DFT results

Within DFT-r2SCAN, Ni at the Σ5 (001) twist grain boundary in fcc Rh (substituting for Rh, 2.77 solute atoms per nm²) is found to have a closest Ni-Rh approach of 2.62 Å, a Bader charge on the nickel solute of 0.23 e and a change in grain boundary normal expansion with respect to the clean boundary of -0.06 Å.